{"formula": "bare Pt(111) surface", "case": "one impact of a neutral 4 eV Xe atom, polar angle of incidence 45°, impact parameters of 1.31 Å and 1.61 Å with respect to two first-layer Pt atoms, surface temperature 0 K, depth counted downward from the top host atom", "xc": "r2SCAN molecular dynamics", "remark": "one trajectory, not a mean", "gain in potential energy (at 1.3 fs) [eV]": -0.07, "gain in potential energy (at 27.2 fs) [eV]": -0.10, "gain in potential energy (at 53.6 fs) [eV]": -0.12, "gain in potential energy (at 80.1 fs) [eV]": -0.02, "gain in potential energy (at 107.4 fs) [eV]": 0.49, "gain in potential energy (at 137 fs) [eV]": 1.28}
{"formula": "bare W(100) surface", "case": "one impact of a neutral 8 eV He atom, incidence along the surface normal, impact parameter 1.45 Å with respect to first-layer W and 1.35 Å with respect to W at 1.5 Å depth, surface temperature 0 K, depth counted downward from the top host atom", "xc": "r2SCAN molecular dynamics", "remark": "one trajectory, not a mean", "gain in potential energy (at 0.7 fs) [eV]": 0.04, "gain in potential energy (at 4 fs) [eV]": 0.14, "gain in potential energy (at 7.3 fs) [eV]": 0.40, "gain in potential energy (at 10.8 fs) [eV]": 1.00, "gain in potential energy (at 14.5 fs) [eV]": 2.77, "gain in potential energy (at 15.3 fs) [eV]": 3.20}
{"formula": "initially clean asymmetric-dimer Si(100)-p(2×2) with F added to a coverage of 1.7 × 10¹⁴ atoms/cm²", "case": "recoil ejection of SiF from the surface, 8.285 eV of recoil energy imparted along the outward normal to the entire SiF moiety, attached via 3 Si–Si bonds with its Si lying 1.51 Å beneath the topmost atom, 1.18 nm² simulation cell, 0 K, single run", "xc": "r2SCAN molecular dynamics", "gain in potential energy (at 99.76 fs) [eV]": 6.26, "gain in potential energy (at 122.62 fs) [eV]": 6.43}